1. V6O7F5 (Amm2, orthorhombic), Amm2 order with 43% unlike pairs: r²SCAN (remark: doubtful: it includes the strain energy of another functional's geometry) energy relative to the Amm2 ordering with 62% unlike pairs -44.74 meV per atom